Simulation summary

According to LDA+U, Cu2BaO2 (space group #141) (-4.5% (100) biaxial strain, out-of-plane dimension fixed) has a hole effective mass m_h* harmonically averaged over directions of 0.606 m_0, a strain energy per atom of 55.70 meV per atom and an average in-plane stress (tensile positive) of -14.53 GPa. At the DFT (PBEsol) level, BaFCl (space group #129) shows a hole effective mass m_h* harmonically averaged over directions of 1.409 m_0.